Computed values

With HSE06 on r2SCAN geometries, we obtain for an O atom (bonded to 2 In and 1 Ga at 1.86 to 2.18 Å) in amorphous In-Ga mixed oxide with a molar In-to-Ga ratio of 1:2 (melt-quench model no. 2, without defects) (remark: such values missed their lab check; a learned potential made the glass) a ¹⁷O quadrupole coupling C_Q (eQV_zz/h) of 5.58 MHz.
Calculations on the gas-phase reaction Al(N(CH3)2)2(iPr-amd) → Al(CH3CH(CH2)NC(CH3)NCH(CH3)CH3)(N(CH3)2) + HN(CH3)2 (iPr-amd: N,N'-diisopropylacetamidinate) with ωB97M-V//PBE0-D3(BJ) (remark: this method missed its lab check on main-group barriers) yield an activation enthalpy ΔH‡ at 298 K, one step of 213.9 kJ/mol.